Computed values

Formula  System  Functional  Remark  Result
gaseous ZrMeCl3⁻  doublet, anion of: trichloro(methyl)zirconium  ωB97X-D3(BJ)  -  Hirshfeld charge q(Zr) 0.37 e; Hirshfeld partial charge on the methyl (Me) ligand -0.32 e; Hirshfeld charge on each Cl atom -0.34 e; spin population (Hirshfeld) of the zirconium atom 0.84; sum of Hirshfeld atomic spin populations over the methyl ligand 0.04; Hirshfeld spin density on each chlorine atom 0.04
one V atom on free-standing pristine monolayer 1H-WS2  -  HSE06+rVV10 on r2SCAN+rVV10 geometries  the same calculation in r2SCAN+rVV10 missed its lab check; a lower state that displaces an atom of the sheet isn't counted  E_sheet + E_free atom − E_sheet+atom at the most stable site 1.52 eV
electron-induced loss of a singly charged chlorine cation from gas-phase WCl₃(NH₂) leaving neutral WCl₂(NH₂) and 2 free electrons  -  CCSD(T)//ωB97X-D3(BJ)  not checked against measurements  thermodynamic energy threshold E_thr at 0 K 16.58 eV
Cu at the Σ7(321)[1̄11] symmetric tilt GB in fcc Rh  boundary loaded with 1.23 solute atoms per nm²  r²SCAN  this method missed its lab check  solute segregation energy from its most stable site in bulk Rh to the most favourable segregation site (negative for exothermic segregation) -0.19 eV